Computed values

We ran PET-MAD-S 1.6+D3(BJ) (machine-learned potential) on KHgPS4 (I-4) (remark: doubtful: it relaxed to a cell whose proportions differ from the given one's by over 8%) and found that its energy of formation is -0.63 eV/atom.
We ran PET-OMat-S (machine-learned potential) on MoAgCl6 (#148) (+2% uniaxial strain along [1-100], other dimensions held) and found that its energy relative to the unstrained cell is 0.545 meV/atom and its uniaxial stress, positive in tension is 0.325 GPa.
We ran DFT (r2SCAN) on In4TeS3 (#6) and found that its volume is 27.3 Å³/atom.
When CuAl2-type Mo2B (-3% biaxial strain in the (100) plane) is calculated with MACE-MPA-0 (machine-learned potential), the energy relative to the unstrained cell is 38.52 meV/atom and the mean in-plane stress, positive in tension is -18.52 GPa.
When CsFeI3 (#194) (spins ferromagnetic) is calculated with DFT-PBEsol, the net moment is 0.80 μB/atom.
When CrPtPd6 (#123) is calculated with DFT-PBEsol, the lattice constant a is 5.455 Å, the lattice constant c is 3.867 Å, the density is 12.78 g/cm³ and the mean distance to the nearest neighbour is 2.704 Å.
We ran r²SCAN+D3(BJ) on C10H2I2O2S2 (#14) (at 1.5 GPa) and found that its lowest optical phonon at the zone centre (negative if imaginary) is 14.06 cm⁻¹.
When Pd2TeSeS2 (#1) (-1% biaxial strain in the (001) plane) is calculated with DFT (r2SCAN), the lattice constant a is 8.107 Å, the lattice constant b is 8.110 Å, the lattice constant c is 10.12 Å, the density is 5.820 g/cm³, the mean distance to the nearest neighbour is 2.326 Å and the shortest distance from Te to its first shell of neighbours is 2.429 Å.
When Co2Pd2Ni3 (Cm) (+1.5% shear strain between [010] and [100]) is calculated with hybrid DFT (HSE06), the theoretical band gap is 0.00 eV.
We ran r²SCAN+D3(BJ) on C8H20AsLiO4 (#15) and found that its net moment is 0.06 μB/atom.
We ran DFT (r2SCAN) on BaSiO3 (#19) (at 3 GPa) and found that its longest distance from Ba to its first shell of neighbours is 3.038 Å and its change in volume is -4.529 %.
We ran DFT (r2SCAN) on NiPdCu4Zn6 (I4/mmm) and found that its energy of formation is -0.19 eV/atom.